Calculated properties

D024 TiPt3, +3.38% shear strain between [0001] and [11-20]; MEAM (force field); energy relative to the unstrained cell 3.952 meV/atom; shear stress 2.433 GPa
gamma-titanium aluminide in P4/mmm, No. 123, +2.25% uniaxial strain along [110], other dimensions held; MACE-MPA-0 (machine-learned potential); energy relative to the unstrained cell 4.389 meV/atom; uniaxial stress, positive in tension 3.799 GPa
SnSSe in P63mc, No. 186, +1% biaxial strain in the (0001) plane; PET-OMat-S+D3(BJ) (machine-learned potential); energy relative to the unstrained cell 1.968 meV/atom; mean in-plane stress, positive in tension 1.308 GPa
FePd6Ni2 in Fmmm, No. 69, +1.2% biaxial strain in the (001) plane; EAM (force field); energy relative to the unstrained cell 1.673 meV/atom; mean in-plane stress, positive in tension 1.550 GPa